ZnNbF6 in P312
functional: OFR2
volume: 12.6 Å³ per atom

tetragonal Rh2NiIn4 in I4/mmm, #139
functional: HISS
volume: 17.8 Å³ per atom

rhombohedral Sr2PdCu in R3m, #160
functional: r2SCAN meta-GGA
volume: 32.3 Å³ per atom

tetragonal BaGaAlSe4 in P4/nbm, #125
functional: PET-MAD-S 1.6 (machine-learned potential)
volume: 29.3 Å³ per atom

tetragonal ordered Cd0.5Zn0.5S in P-4m2, #115, uniaxial strain ε = +1.6% along [001]
functional: DFT (PBEsol)
volume: 21.9 Å³ per atom

tetragonal SrAl2Te4 in I422, #97
functional: r2SCAN meta-GGA
volume: 33.9 Å³ per atom

rhombohedral Ba2ZnGe in R3m, #160
functional: r2SCAN+rVV10
volume: 37.4 Å³ per atom

orthorhombic CaMg2CdO4 in Cmmm, #65
functional: HSE06 hybrid DFT
volume: 11.6 Å³ per atom